Simulation summary

We ran ωB97M-V//ωB97X-D3(BJ) on cleavage of free SiCl3(OCH2CF3)⁺ into SiCl3 and OCH2CF3 with the charge remaining on SiCl3 (remark: not checked against measurements) and found that its ΔE_diss(0 K) is 1.83 eV.
We ran r²SCAN+rVV10 on Dy-substituted wurtzite GaN (25% cation-site substitution) (fully relaxed, single Ga36Dy12N48 SQS) and found that its average Bader charge of Ga is 1.63 e, its average Bader charge of Dy is 1.90 e and its average Bader charge of N is -1.70 e.
We ran DFT (r2SCAN) on an In atom (neighbours O at 2.02, 2.07, 2.12, 2.19 and 2.35 Å; nearest metal Zn at 3.11 Å; 3.92 Å from the defect) at an O vacancy (charge +1; the missing O was bonded to 1 In, 2 Ga and 1 Zn; nearest metals Ga at 1.9 Å, Ga at 2.1 Å, In at 2.3 Å, Zn at 2.5 Å and Ga at 2.9 Å) in reduced-density amorphous InGaZnO4 (ρ = 4.75 g cm⁻³) (remark: not checked against measurements; a learned potential made the glass; this method's Ga and In couplings were 30 to 70% too small in two measured radicals; the isotropic part lacks core polarization; this form is never the stable one in HSE06) and found that its isotropic part of the ¹¹⁵In hyperfine tensor is 159 MHz, its A_min(¹¹⁵In) (hyperfine principal value of smallest magnitude) is 158 MHz, its middle eigenvalue of the In-115 hyperfine matrix (ordered by magnitude) is 158 MHz and its principal hyperfine parameter A_ii of ¹¹⁵In (largest in magnitude) is 162 MHz.
When CNH(ad) → CN(ad) + H(ad) on β-Mo2N(001) (Mo/N-terminated) is calculated with harmonic transition-state theory on r²SCAN+rVV10//rev-vdW-DF2 (remark: the same calculation in rev-vdW-DF2 missed its lab check on barriers), the log10 of the reverse rate coefficient in s⁻¹ per surface site at 300 °C, for unit coverages of the reacting species is 2.8.
We ran hybrid DFT (HSE06) on aluminum-site cadmium (Cd_Al) in ordered In0.125Al0.875N in Cm (chemically ordered alloy, 2a site, 4 N neighbors, mean bond length 1.91 Å) (remark: not checked against measurements) and found that its photoluminescence linewidth at 300 K for recombination of a conduction-band electron with the defect in charge state 0 is 0.46 eV.
When an extra Al atom in porous organosilicate glass (SiCOH) with two methyl groups to three Si (charge 0, mean over cells' lowest sites) is calculated with DFT (r2SCAN) (remark: the glass is a bond-switching model), the net atomic charge of Al from Bader analysis is 2.05 e and the net spin magnetization is 1 μB.
When the reaction C2H3O2* + NH3 → AcOH + NH2* at a full inhibitor layer of acetic acid (bound by AcOH → C2H3O2* + ½ H2; 6.7 per nm²) on clean Cu(111) (surface cell area 1.48 nm²) is calculated with rev-vdW-DF2//r²SCAN+rVV10 (remark: r2SCAN+rVV10 missed its lab check on layers' densities and losses), the net reaction energy with reactants and products at infinite separation and the surface annealed is 0.56 eV.
When the gas-phase reaction Ir(C5Me5)(CO)2 + H2 → IrH(CO)2 + C5Me5H is calculated with transition-state theory on CCSD(T)//PBE0-D3(BJ) (remark: not checked against measurements; the saddle lies below the separated products; oxidative addition wasn't searched), the common logarithm of the pseudo-unimolecular rate constant in s⁻¹ at 200 °C with the co-reactant at 100 Pa is -13.9, the common logarithm of the pseudo-unimolecular rate constant in s⁻¹ at 300 °C with the co-reactant at 100 Pa is -10.8 and the common logarithm of the pseudo-unimolecular rate constant in s⁻¹ at 400 °C with the co-reactant at 100 Pa is -8.6.
When the gas-phase dissociative electron attachment e⁻ + GeCl2(SMe2) → GeCl2⁻ + Me2S is calculated with B2GP-PLYP-D3(BJ)//ωB97X-D3(BJ) (remark: not checked against measurements), the reaction threshold energy from thermochemistry at 0 K is -0.55 eV.
We ran ωB97M-V//ωB97X-D3(BJ) on gaseous MoCl5(AsH3)⁻ (anion of: (arsine)pentachloromolybdenum) and found that its spin multiplicity of the ground state is 3.
We ran rev-vdW-DF2 on the dissociation of SiI2N(C(CH3)(NCH3))(CH3)* into SiIN(C(CH3)(NCH3))(CH3)* and I* on Ni-terminated δ-Ni2Si(100) (cell axes b < a < c) and found that its Si-I bond length in the transition state (breaking bond) is 3.40 angstrom, its magnitude of the imaginary vibrational wavenumber at the saddle point, slab kept rigid is 16 cm⁻¹, its net Bader charge on the adsorbate in the activated complex is -0.20 e and its E_ZPE(TS) − E_ZPE(IS) is -0.01 eV.
When the gas-phase reaction SnF4(CO) → SnF4 + CO is calculated with ωB97M-V//PBE0-D3(BJ) (remark: not checked against measurements), the bond-breaking enthalpy at 298 K is 23.0 kJ/mol, the reaction free energy at 298 K and 1 bar is -13 kJ/mol, the reaction free energy at 500 K and 1 bar is -39 kJ/mol and the reaction free energy at 700 K and 1 bar is -65 kJ/mol.